First-principles data

Q: What does transition-state theory on rev-vdW-DF2//r2SCAN+rVV10 give for the reaction [C4H9S]* + ZrCp(NMe2)3 → NMe2* + [C4H9S]Zr(C5H5)(NMe2)2 (ZrCp(NMe2)3 = (cyclopentadienyl)tris(dimethylamido)zirconium) at a full inhibitor layer of butanethiol (bound by BuSH → C4H9S* + ½ H2; 5.6 per nm²) on bare TiN(100) (1.78 nm² cell, gas at 10 Pa) (remark: not checked against measurements; a structure isn't fully relaxed; from a constrained structure, not a true saddle; the final products' energy is unknown; the reference layer relaxed to a lower form; with estimated vibrations)?
A: The log10(r_net / s⁻¹) per site at 150 °C, competing reactions neglected is -95.4, the log10(r_net / s⁻¹) per site at 250 °C, competing reactions neglected is -78.6 and the log10(r_net / s⁻¹) per site at 350 °C, competing reactions neglected is -67.1.

Task: estimate the ωB97M-V//r2SCAN+rVV10 result for the reaction Mo(cht)(CO)3 → Mo(cht)(CO)2* + CO (Mo(cht)(CO)3 = tricarbonyl(cycloheptatriene)molybdenum) on amorphous HfO2 with 6.7 OH per nm² (1.19 nm² cell) (remark: r2SCAN+rVV10 missed its lab check on barriers; one patch of a glass that a learned potential made; the saddle may be that of another motion).
Answer: transition-state energy relative to the adsorbed state 1.46 eV and saddle-point energy relative to the isolated reactants 0.20 eV

Task: estimate the transition-state theory on optB88-vdW//r2SCAN+rVV10 result for bis(ethylcyclopentadienyl)ruthenium adsorbed on a full inhibitor layer of (dimethylamino)dimethyl(octyl)silane (bound by SiMe2(nOct)(NMe2) + H* → SiC10H23* + C2H7N; 2.8 per nm²), less one molecule per cell, on a-SiO₂ (4.1 OH/nm²) (1.45 nm² cell, gas at 10 Pa) (remark: not checked against measurements; a better pose may have been missed; one patch of a glass that a learned potential made; the reference layer relaxed to a lower form; the slab has a lower form; with estimated vibrations).
Answer: common logarithm of the fraction of sites occupied by the intact molecule at equilibrium at 250 °C, disregarding reactions -3.6

Q: What does transition-state theory on r2SCAN+rVV10 give for the reaction [C6H5N]H* + SiH(NMe2)3 → [C6H5N]SiH(NMe2)2* + HNMe2 (SiH(NMe2)3 = tris(dimethylamino)silane) at a full inhibitor layer of aniline (bound by aniline → C6H6N* + ½ H2; 2.7 per nm²) on clean W(110) surface (1.48 nm² cell, gas at 10 Pa) (remark: not checked against measurements; with estimated vibrations)?
A: The log10(r_net / s⁻¹) per site at 150 °C, competing reactions neglected is -18.9, the log10(r_net / s⁻¹) per site at 250 °C, competing reactions neglected is -16.0 and the log10(r_net / s⁻¹) per site at 350 °C, competing reactions neglected is -14.1.

Q: What does transition-state theory on r2SCAN+rVV10 give for the reaction [C2H5O]* + Hf(NMe2)4 → NMe2* + [C2H5O]Hf(NMe2)3 (Hf(NMe2)4 = tetrakis(dimethylamido)hafnium) at a full inhibitor layer of ethanol (bound by EtOH → C2H5O* + ½ H2; 4.7 per nm²) on bare Cu(111) (1.48 nm² cell, gas at 10 Pa) (remark: not checked against measurements; from a constrained structure, not a true saddle; the top may be a constrained point on the way into the layer; with estimated vibrations)?
A: The Arrhenius activation energy of the reaction from the adsorbed state at 250 °C is 0.70 eV, the log10 k_fwd (k_fwd in s⁻¹, adsorbed reactant) at 250 °C is 3.1 and the lg of the reactive collision probability at the surface at 250 °C is -10.8.

Q: What does r2SCAN+rVV10 give for the reaction TiBr4 → TiBr4* (between the inhibitors) at a full inhibitor layer of butanethiol (bound by BuSH → C4H9S* + ½ H2; 5.7 per nm²), less one molecule per cell, on clean Ru(0001) surface (1.57 nm² cell) (remark: not checked against measurements; the adsorbed precursor is ionized, so this holds only at about one per cell; the inhibitors move aside, over an unknown barrier; the top may be a constrained point on the way into the layer)?
A: The transition-state energy relative to the adsorbed state is 1.17 eV.